With transition-state theory on HSE06-D3(BJ)//r2SCAN+rVV10, we obtain for 1-hexene adsorbed on amorphous SiO2 with 4.1 OH per nm² (1.45 nm² cell) (remark: not checked against measurements; one patch of a glass that a learned potential made; the slab has a lower form) a Arrhenius activation energy of molecular desorption (250 °C) of 0.71 eV, a log10 of the rate constant of molecular desorption in s⁻¹ (150 °C) of 8.9, a log10 of the rate constant of molecular desorption in s⁻¹ (250 °C) of 10.5, a log10 of the rate constant of molecular desorption in s⁻¹ (350 °C) of 11.6 and a log10 of the rate constant of molecular desorption in s⁻¹ (450 °C) of 12.4.

Calculations on the ligand transfer O* + SO2Cl2 → O-SO2Cl* + Cl*, which hands Cl to a top Sn atom (originally bonded to 5 O) on (110)-oriented rutile SnO₂ with a bare surface (1.29 nm² surface cell) with ωB97M-V//r2SCAN+rVV10 (remark: not checked against measurements; sensitive to the slab's thickness) yield an adsorption energy before reaction (negative if bound) of -1.43 eV, a reaction energy (from the separated reactants to the product) of -2.74 eV and a reaction energy (from the separated reactants to the product, at the best site found) of -3.35 eV.

Calculations on the reaction (Cp)* → cyclo[CCHCHCHCH]* + H* on Si-terminated IrSi(011) (axes b < a < c) with RPBE//rev-vdW-DF2 (remark: not checked against measurements) yield a reaction energy (each species adsorbed separately) of 0.39 eV.

Calculations on the Se_{Si}–Se_{Si} pair in diamond cubic Si (charge 0, atom: Si with 3 Si at 2.32 to 2.34 Å and 1 Se at 2.41 Å, 2.4 Å from the defect) with r2SCAN ΔSCF (remark: such values missed their lab check; one k-point can split like atoms by about 0.3 eV; the frozen core may make Si's shifts 10 to 20% too large) yield an initial-state part of the Si 2p shift (relative to the perfect crystal) of 0.64 eV.

Calculations on aqueous Si-Ge scission with F⁻ as the etching species (Si(GeH₃)(OH)₂-GeH₃ cluster for SiGe) (with 3 extra explicit water molecules and 1 M etchant, via an associative route) with ωB97M-V/SMD//B3LYP-D4 (remark: this method missed its lab check) yield an electronic energy of the reactant complex relative to the separated reactants of -58.6 kJ/mol, an electronic energy of the first transition state relative to the separated reactants (Si-F forms) of -32.0 kJ/mol, an electronic energy of the first intermediate relative to the separated reactants (adduct) of -56.4 kJ/mol, an electronic energy of the second transition state relative to the separated reactants (Si-Ge breaks) of -51.7 kJ/mol, an electronic energy of the second intermediate relative to the separated reactants (with the bond broken and a new group on the center) of -64.2 kJ/mol and an electronic energy of the third transition state relative to the separated reactants (H transfer) of -44.7 kJ/mol.

Calculations on the reaction CH2NH* → CH2N* + H* on Rh(111) with harmonic transition-state theory on RPBE//rev-vdW-DF2 yield a log10 of the forward rate constant in s⁻¹ (200 °C) of 3.3, a log10 of the forward rate constant in s⁻¹ (300 °C) of 5.1, a log10 of the forward rate constant in s⁻¹ (400 °C) of 6.4, a log10 of the backward rate constant in s⁻¹ (300 °C, per site at unit coverages) of 2.6 and a log10 of the reaction probability per collision from the gas (300 °C) of -6.1.

With r2SCAN+rVV10, we obtain for a slab model of the monoclinic HfO₂ (001) surface (P21/c, free-standing, 6 cation layers) (1 HCl(ads) per side per cell, cell area 26 Å²) (remark: not checked against measurements; sensitive to the arrangement of H; the k-mesh can miss a band edge) an electron affinity (from the bulk band edge, mean of both faces) of 3.35 eV.

Calculations on a surface Ti atom (bonded to H and 5 N; 0.1 Å above the adsorbate-free surface's top heavy atom) beside reacted tBuCOOH (split into C5H9O2 (on Ti) and H (on Ti)) on clean (100) surface of TiN (at a coverage of 0.86/nm²) with PBEsol ΔSCF on r2SCAN+rVV10 geometries (remark: its lab check passed, but had no case like this; its calibration, in a metal, may not carry over; other products may be lower) yield a core-level Ti 2p3/2 binding energy (from the Fermi level, calibrated to one measured line) of 454.89 eV.

Calculations on a C atom (bonded to O and S, and to Co of the surface) of intact adsorbed COS on clean Si-Co-Si trilayer-terminated CoSi₂(111) (at a coverage of 0.91/nm²) with RPBE ΔSCF on r2SCAN+rVV10 geometries (remark: not checked against measurements; at best metastable, as a reacted form is lower) yield a core-level C 1s binding-energy shift (relative to C bonded to O and S in gaseous COS, after adding the adsorbate-free surface's work function) of -4.50 eV.

Calculations on the loss of one H atom from adsorbed CH₂C to the Al/Ir-terminated IrAl(110) surface, leaving CHC* and H* with harmonic transition-state theory on r2SCAN+rVV10//rev-vdW-DF2 (remark: the same calculation in rev-vdW-DF2 missed its lab check on barriers) yield a log10 of the forward rate constant in s⁻¹ (200 °C) of 4.3, a log10 of the forward rate constant in s⁻¹ (300 °C) of 5.9, a log10 of the forward rate constant in s⁻¹ (400 °C) of 7.0 and a log10 of the backward rate constant in s⁻¹ (300 °C, per site at unit coverages) of 2.4.

With PBEsol, we obtain for the Si adatom on Ni-terminated δ-Ni2Si(100) (ideal bulk truncation, energetically most favorable termination) (remark: not checked against measurements) an effective formation energy (against the bulk, stoichiometric crystal at 300 °C) of 0.56 eV.

With a collision-limit estimate on PBE0-D3(BJ), we obtain for the gas-phase reaction GeF4(thf) → GeF4 + THF (thf: tetrahydrofuran) (remark: not checked against measurements; at the collision or kT/h limit) a log10 of an upper bound on the high-pressure rate constant in s⁻¹ (300 °C) of 13.1.

With ωB97M-V//ωB97X-D3(BJ), we obtain for the gas-phase dissociative ionization e⁻ + TiCl3(SMe) → TiCl2(SMe) + Cl⁺ + 2 e⁻ (remark: not checked against measurements) a thermochemical threshold energy at 0 K of 16.81 eV.

With r2SCAN+rVV10, we obtain for a single adsorbed ruthenium atom on (0001)-oriented cobalt strained 1.5% in biaxial tension (remark: this method missed its lab check on metal adatoms) an adsorption energy from the free atom (negative if bound) of -4.945 eV.

Calculations on the Oᵢ–Oᵢ pair in corundum (Al₂O₃) (q = +2, S = 1, approximate C1 symmetry) with r2SCAN on HSE06 geometries yield a net spin on all the Al atoms of -0.02 electrons and a net spin on all the O atoms of 2.02 electrons.

Calculations on monoclinic ZrO₂, space group P21/c, doped with bismuth (6.25% of cation sites) and containing 1.56% compensating oxygen vacancies (relaxed lattice parameters and positions (zero stress), one Zr₃₀Bi₂O₆₃ SQS, no configurational averaging) with LDA yield a mean static permittivity (at fixed strain) of 20.4, a lowest principal static permittivity (at fixed strain) of 16.9, a middle principal static permittivity (at fixed strain) of 21.4 and a highest principal static permittivity (at fixed strain) of 22.9.